First-principles data

ωB97M-V//ωB97X-D3(BJ) predicts that the gas-phase dissociative electron attachment e⁻ + MoCpH → MoCp + H⁻ (remark: not checked against measurements; a ground state's spin is unsure) has a thermochemical threshold E_th(0 K) of 2.35 eV.
RPBE predicts that a CsCl-type RuAl bicrystal with Ta-for-Al substitution at its Σ5 (310)[001] symmetric tilt boundary (solute coverage 1.18 atoms/nm²) (remark: not checked against measurements; the solute's site lies off the boundary plane) has a segregation energy relative to the equivalent site in bulk RuAl (negative if bound), most stable site of 0.28 eV.